First-principles data

Task: estimate the r2SCAN+rVV10 result for the reaction MoCl5 → MoCl4* + Cl* at a full inhibitor layer of trimethoxy(propyl)silane (bound by Si(nPr)(OMe)3 + H* → SiC5H13O2* + CH4O; 2.5 per nm²) on a-HfO$_2$ (6.7 OH/nm²) (in-plane cell area 1.19 nm²) (remark: not checked against measurements; a product has no bond to the surface, and might desorb; a surface atom is drawn up, over an unknown barrier; one patch of a glass that a learned potential made).
Answer: reaction energy from the separated reactants to the adsorbed products -2.35 eV